S-substitutional Cl in freestanding ML 1T-ZrS2 | rev-vdW-DF2 (remark: depends on the cell's size; a lower bound, as the guest's own compounds aren't counted; not checked against measurements) | formation energy of the neutral defect under Zr-rich conditions, with μ_Cl referenced to Cl2 gas -2.95 eV | formation energy of the neutral defect under S-rich conditions, with μ_Cl referenced to Cl2 gas -0.60 eV
4H-SiC(0001), with one H on each top Si atom, after adsorbing 2.0 HF per nm², 0.98 nm² cell | r²SCAN+rVV10 (remark: a rebuilt layer, which a real surface needn't reach; from a provisional projection; on the hexagonally stacked one of this polytype's two terraces) | back-bond strength as mean ICOHP before modification, C–Si bonds that stay intact at surface C bonding to 1 added H -7.08 eV | bond-averaged ICOHP for intact back bonds from surface C with 1 added H to neighboring Si, after modification -7.27 eV
amorphous SiO2 with 4.1 OH per nm², reaction O-H* + Ru(tmm)(CO)3 → O-Ru(CO)3(tmm·H)* (Ru(tmm)(CO)3 = tricarbonyl(trimethylenemethane)ruthenium) at a full inhibitor layer of 1,3-dimethylimidazol-2-ylidene (bound by IMe + H* → C5H9N2*; 0.7 per nm²), 1.45 nm² cell, gas at 10 Pa | transition-state theory on ωB97M-V//r²SCAN+rVV10 (remark: not checked against measurements; one patch of a glass that a learned potential made; the product can fall back, so it assumes a further step that takes 1 s; the slab has a lower form; with estimated vibrations) | log10 of the site-normalised net rate (s⁻¹) at 150 °C, parallel reactions not considered -10.1 | log10 of the site-normalised net rate (s⁻¹) at 250 °C, parallel reactions not considered -9.2 | log10 of the site-normalised net rate (s⁻¹) at 350 °C, parallel reactions not considered -10.0
reaction Ir(cyclo[CCH2CH2CHCHCH2CH2CH])(MeCp)* → Ir(MeCp)* + cyclo[CCH2CH2CHCHCH2CH2CH]* on Ir(111) precovered with 5.0 O per nm², slab area 1.61 × 10⁻¹⁴ cm² per cell | optB88-vdW//rev-vdW-DF2 (remark: the same calculation in rev-vdW-DF2 missed its lab check on clean surfaces' barriers; only an estimate, as no saddle converged; the clean surface's cell may differ in width; the clean surface's value is doubtful) | TS energy shift, covered minus clean surface, gas-referenced 0.92 eV
hexagonal Ru (space group P63/mmc, no. 194), adsorbed H* on the (0001) facet, hydrogen bonded to 3 terrace ruthenium atoms in an hcp hollow in the middle of the terrace, one adsorbate per 8.1 Å of step, for the close-packed B step with a triangular microfacet on unreconstructed vicinal (01-19), terraces of mean width 10.5 Å separated by alternating A and B steps | RPBE on rescaled PBEsol geometries (remark: not checked against measurements) | relative energy ΔE with respect to the most favorable terrace site 0.08 eV
gaseous Fe(OH)2, name: dihydroxoiron | binary-encounter-Bethe (BEB) theory on Hartree-Fock orbitals with an ωB97M-V threshold (remark: not checked against measurements; Hartree-Fock's electronic state may differ from DFT's) | maximum total EI cross section 7.03 Å² | incident electron energy at maximum ionization cross section 98 eV
tantalum atom in place of aluminum at the Σ5 [001](210) symmetric tilt grain boundary in L12 Al3Sc, 1 solute atom per 1.12 nm² | DFT-r2SCAN (remark: not checked against measurements) | Rice-Wang change in work of separation per solute atom, solute at its most stable site on either fracture surface (negative if embrittling) 0.29 eV | change in work of separation per unit area (solute at its most stable site on either fracture surface) 0.04 J/m^2 | ΔE_seg,surf vs substitutional site in bulk Al3Sc, most stable site on either fracture surface, negative if bound -0.46 eV
Si dangling-bond centre with three Si neighbours near the interface of SiO2 and Si0.75Ge0.25(001) strained to Si, 0.8 Å into the Si0.75Ge0.25 from interface 2, total charge 0, reaction: Si-F + H2O → Si-OH + HF | r²SCAN+rVV10 (remark: one path at one site in one model; may include a change elsewhere in the stack; not checked against measurements) | Ea,fwd 0.71 eV | reverse energy barrier 0.38 eV | energy of the final state relative to the initial state 0.33 eV
a-InGaZnO (In:Ga:Zn = 5:1:6), O atom (neighbours Zn at 2.03 Å (which has 4 O), In at 2.10 Å (5 O), In at 2.11 Å (6 O), In at 2.17 Å (6 O); 3.94 Å from the defect) at an O vacancy holding one H (charge -1; as H on metal; the missing O was bonded to 1 In and 3 Zn; nearest metals Zn at 1.6 Å, Zn at 1.8 Å, In at 2.0 Å, Zn at 2.2 Å and Zn at 3.1 Å) | HSE06 ΔSCF on r²SCAN geometries (remark: not checked against measurements; a learned potential made the glass; it may ionize in a larger cell; metals trap two of the electrons, and in HSE06 such forms are almost never as stable as charge +1; without the cell's charged background, about 0.2 eV higher per unit of positive charge) | O 1s chemical shift in binding energy, referenced to the average of all O sites in the defect-free film -0.11 eV
Si(110), with one H on each top Si atom, etch step (*Si)SiF3 + H2O(g) → *SiH + SiF3(OH)(g) (H2O breaking the last Si-Si back bond; once the site has reacted with 2 HF), 1.25 nm² cell | transition-state theory on HSE06-D3(BJ)//r²SCAN+rVV10 with a ωB97M-V cluster correction (remark: r2SCAN+rVV10 missed its lab check on barriers) | log₁₀[r(1 Torr, 25 °C)/s⁻¹] for reaction from the gas phase (r per free site) -15.3 | log₁₀[r(1 Torr, 250 °C)/s⁻¹] for reaction from the gas phase (r per free site) -8.0 | log₁₀[r(1 Torr, 600 °C)/s⁻¹] for reaction from the gas phase (r per free site) -4.0 | log10(k/s⁻¹) for barrier crossing from the adsorbed state at 25 °C -9.3
amorphous hydrogenated silicon carbonitride (a-SiCN:H) containing 39 at.% hydrogen (Si36N22C28H54 model), one He atom | r²SCAN+rVV10 (remark: not checked against measurements; the glass is a bond-switching model) | activation energy for permeation, from the gas phase to the top of the easiest path through the glass (median of 5 cells) 0.12 eV | activation energy for permeation with ZPE correction (peak of the most favourable route through the glass, measured from the free gas, median across 5 cells) 0.15 eV | activation energy for diffusion, from the most stable site to the top of the easiest path through the glass (median of 5 cells) 0.15 eV | ZPE-corrected Ea for diffusion (energy maximum on the lowest-barrier route through the amorphous solid, relative to the deepest site, median of 5 cells) 0.16 eV
RhOF⁻(g) → RhO⁻(g) + F(g) | ωB97M-V//ωB97X-D3(BJ) (remark: not checked against measurements; unsure, as CCSD(T) disagrees) | D(0 K) 5.61 eV
substitutional rhodium on an tungsten site in a-W4N, mean across local environments, one per site | DFT-r2SCAN (remark: not checked against measurements; a learned potential made the glass; other atoms move most in some hops; sites were chosen for an easy hop of the host's atom) | ΔE‡ for the hop into a neighboring W vacancy 0.62 eV
adsorbed AlH(CH3)2Cl + adsorbed Cu → adsorbed AlH(CH3)Cl + adsorbed Cu(CH3) on Al-terminated θ-CuAl2(001) | rev-vdW-DF2 (remark: this method puts whole depositions too far uphill; an adsorbate has partly split; the surface itself rearranges) | ΔE_rxn (species adsorbed separately) 0.02 eV
the reaction HI* + Cl* → HCl* + I* on Mo(110) precovered with 8.9 Cl per nm², 1.12 nm² cell | RPBE//rev-vdW-DF2 (remark: not checked against measurements; the layer rearranges into a higher form than its reference, and a lower one may exist) | ΔE_rxn (species adsorbed separately) -0.06 eV
near-interface hydrogen interstitial in HfO2/SiO2/strained Si0.5Ge0.5(001) (lattice-matched in plane to Si), 3.0 Å into the amorphous SiO2 from interface 2, the first interface of SiO2 with HfO2, bonded to 1 O at charge +1, bonded to 1 Si at charge -1, Fermi level at the VBM of Si0.5Ge0.5, against H2 molecules | HISS (remark: one site in one model; a lower state of another sort isn't counted; not checked against measurements) | E^f (q = +1) 1.37 eV
CH2CC adsorbed on Si-terminated TaSi2(10-12) | optB88-vdW//rev-vdW-DF2 (remark: the same calculation in rev-vdW-DF2 missed its lab check) | formation energy (reference species: CH4(g), H2(g)) 3.46 eV
monoclinic Al7InN8 (space group Cm, no. 8), interstitial B, chemically ordered alloy | DFT-HSE06 (remark: a lower state may be missing; this method missed its lab check on levels) | zero-phonon line (ZPL) for hole capture at q = +2 2.29 eV | structural relaxation energy after a defect of charge +2 captures a hole 1.20 eV | ⟨ħω⟩ (h⁺ capture, initial q = +2) 88 meV | S (Huang–Rhys, lower bound) for h⁺ capture at q = +2 13.7 | classical barrier for nonradiative hole capture in charge state +2 0.25 eV | luminescence band maximum for radiative capture of a hole by the defect with charge +2 1.09 eV
Ta(CH3OH)(CH3O)N* → Ta(CH3O)N* + CH3OH* on the N-terminated ε-TaN(10-11) surface | optB88-vdW//rev-vdW-DF2 (remark: the same calculation in rev-vdW-DF2 missed its lab check; the barrier may be far too high, as the path may not begin at the reactant's lowest pose) | activation energy (Ea) relative to the adsorbed reactant state 0.76 eV
zinc-blende AlAs, Ta-on-Al substitution, defect conc. 1E20/cm³, zero charge, 2 unpaired e⁻ | HSE06 (partly with r²SCAN force constants) + T-matrix and Boltzmann transport (remark: the same calculation in r2SCAN missed its lab check; leaves out scattering by the defect's spin or reorientation) | kL (T = 300 K, boundary scattering length 20 nm) 7.03 W/mK | kL (T = 300 K, boundary scattering length 100 nm) 13.9 W/mK | kL (T = 300 K, boundary scattering length 1000 nm) 21.7 W/mK
gaseous Pt(C2H4)(CO)3, name: tricarbonyl(ethylene)platinum | r²SCAN-D4//ωB97X-D3(BJ) (remark: not checked against measurements) | vertical ionisation energy (VIE) 8.58 eV | first adiabatic ionization energy 7.83 eV | adiabatic electron affinity (anion is a weakly bound complex of fragments) 1.34 eV | negative-ion vertical detachment energy (ion made up of loosely held fragments) 1.70 eV
wet-etch step in which aqueous OH⁻ breaks the Ga-As bond of the GaAs cluster model Ga(OH)2(H2O)-AsH2, 3 more waters included explicitly, 1 mol dm⁻³ etchant, proceeds by hydrolysis | PBE0-D3(BJ)/SMD//B3LYP-D4 (remark: this method missed its lab check; includes the metal's uptake of water; the metal may hold too few waters) | free energy of the pre-reaction complex with respect to the isolated reactants at 25 °C -47.5 kJ/mol | free energy of activation for step 1 (Ga-As bond rupture with Ga-O bond formation) relative to the separate reactants at 25 °C 34.8 kJ/mol | Gibbs energy of the intermediate relative to the separated reactants (with the bond broken and no new group other than water on the metal, 25 °C) 21.4 kJ/mol | Gibbs energy ΔG of transition state 2 (transfer of hydrogen) relative to the infinitely separated reactants at 25 °C 19.9 kJ/mol | ΔG(separated reactants → product complex) at 25 °C -40.2 kJ/mol
a-Al2O3/a-Si3N4 stack, Al atom (bonded to 2 N at 1.79 to 1.85 Å and 3 O at 1.82 to 1.99 Å; 1.3 Å into the amorphous Al2O3 from the interface) in a stack | DFT-HSE06 (remark: one small model of the interface) | ground-state intrinsic atomic orbital charge q_IAO of Al 1.19 e
CpH adsorbed on Al-terminated γ-TiAl(110) | rev-vdW-DF2 (remark: this method missed its lab check) | adsorption energy (negative values indicate binding) -0.66 eV | formation energy (reference species: CH4(g), H2(g)) 5.34 eV